Computed values

Compound & Symmetry & System & Theory & Remark & Work function φ [eV] \\
\hline
(110) CoNiAl2 surface & P4/mmm & 4.1 Å thick film & PBE & - & 4.76 \\
TiSeTe & P3m1 & sheet, N = 3 layers & LDA & doubtful & 5.07 \\
Ta & - & (001) film, ≈10 Å thick, Ta → Fe substitution at the outermost Ta sites & PBE & - & 4.21 \\
HfGe2 & - & (001) film, ≈9 Å thick, Hf → Nb substitution at the outermost Hf sites & LDA & - & 4.58 \\